{"compound": "ZrTi3O8", "space_group": "P-4m2", "system": "-1.2% biaxial strain in the (001) plane", "method": "PBE", "cell volume per atom [Å^3/atom]": 12.3}
{"compound": "Sn2Si3CGe4", "space_group": "Imm2", "method": "GFN1-xTB (tight binding)", "lowest q = 0 optical phonon frequency ν_opt (minus sign if imaginary) [cm^-1]": -49.84}
{"compound": "SnS2", "space_group": "Fd-3m, cubic", "method": "PBE+D3(BJ)", "total energy with respect to the P63mc structure [meV atom⁻¹]": 4.25}
{"compound": "NaCuS", "space_group": "P4/nmm, tetragonal", "method": "PBEsol", "remark": "without LO-TO splitting", "highest optical phonon frequency at Γ [cm^-1]": 268}
{"compound": "VHfS2Se2", "system": "freestanding sheet, biaxially strained in plane by +1%", "method": "PBE", "remark": "doubtful", "vacuum work function [eV]": 5.65}
{"compound": "KSrFe4As4", "space_group": "C2/m, monoclinic", "system": "+0.5% strain applied along the [001] axis", "method": "PBEsol", "b [Å]": 3.845, "length of lattice vector c [Å]": 7.708, "ρ [g/cm^3]": 5.964, "mean nearest-neighbour distance [Å]": 2.485, "minimum first-shell coordination distance d_min of K [Å]": 3.262, "first-shell K bond distance (max.) [Å]": 3.854}
{"compound": "Co2AgPd", "space_group": "P2/m, monoclinic", "system": "spins antiparallel between neighbouring (100) planes", "method": "PBEsol", "electronic DOS in a window of about ±0.4 eV centered on the Fermi energy [states/eV per atom]": 1.409, "maximum atom-resolved spin moment [μ_B]": 1.815, "energy relative to the ferromagnetically initialized state [meV per Co atom]": 59.76}
{"compound": "Zr3N4", "space_group": "I-43d", "measured": "Zr3N4 (cubic (c-Zr3N4), I-43d): band gap = 1.6 eV", "method": "PBE0@PBE", "calculated direct band gap [eV]": 3.560}